* reaction Ti(N(CH3)2)2Cl* → Ti(N(CH3)2)Cl* + N(CH3)2* on Al-terminated γ-TiAl(110): r2SCAN+rVV10//rev-vdW-DF2 (remark: the same calculation in rev-vdW-DF2 missed its lab check; the energy of spin polarization is rev-vdW-DF2's; the slab's lower magnetic state isn't used) activation energy from the adsorbed reactant 0.97 eV
* RhCl(PF₃)₂ on the (111) surface of rhodium precovered with 10.2 silicon atoms per nm², surface cell area 1.57 nm²: RPBE//rev-vdW-DF2 (remark: the same calculation in rev-vdW-DF2 missed its lab check on clean surfaces; an adsorbed state may be short-lived; it may split as it lands) adsorption energy, with more negative values meaning stronger binding -2.55 eV
* the second transition state in the aqueous cleavage of the Si-Si bond of SiH2(OH)-Si(SiH3)(GeH3)2 (a cluster model of SiGe) by HF, 3 further explicit waters, etchant at 1 mol/L, associative path; at this point: Si-Si breaks: B3LYP-D4/C-PCM Si-Si bond distance (bond to the leaving group) 3.466 Å, magnitude of the unstable-mode frequency 50 cm^-1
* monoclinic HfO₂, F–F defect pair (F_O–F_O), charge -1, spin 1/2, on the O site with 3 Hf at a mean 2.08 Å and the O site with 3 Hf at a mean 2.08 Å, about C1 symmetry, nucleus: Hf with 7 O at 2.07 to 2.24 Å, 3.34 Å from the atom with the most spin: r2SCAN on HSE06 geometries Voronoi spin population of the atom 0.053 electrons
* gas-phase reaction SiCl3OCH(CH3)2 → SiCl3OCHCH3 + CH3: RPBE//PBE0-D3(BJ) (remark: not checked against measurements) reaction enthalpy ΔrH at T = 298 K 319.7 kJ/mol
* gaseous HfCl4(AsH3)⁺, doublet, cation of: (arsine)tetrachlorohafnium: ωB97X-D3(BJ) largest Cl–Hf–Cl bond angle 114 degrees
* the reaction Mo((CH3)3CN)2Cl2(g) → Mo(s) + 2 CH3C(CH2)CH3(g) + N2(g) + 2 HCl(g): r2SCAN+rVV10//rev-vdW-DF2 (remark: this method missed its lab check, putting depositions too far uphill) ΔE_elec of reaction 3.17 eV, reaction Gibbs energy at 200 °C with all gaseous species at partial pressures of 1 bar -0.09 eV, reaction Gibbs energy at 300 °C with all gaseous species at partial pressures of 1 bar -0.69 eV, reaction Gibbs energy at 400 °C with all gaseous species at partial pressures of 1 bar -1.28 eV
* Si in Fd-3m, under a constant hydrostatic pressure of 4 GPa, in tension along [111], other stresses relaxed, stress and strain counted from the hydrostatic state: r²SCAN ΔV/V0 at 15% tensile strain 10.3 %, ΔV/V0 at 17.5% tensile strain 12.3 %, ΔV/V0 at 20% tensile strain 14.2 %, ΔV/V0 at 22.5% tensile strain 16.2 %, ΔV/V0 at 25% tensile strain 17.9 %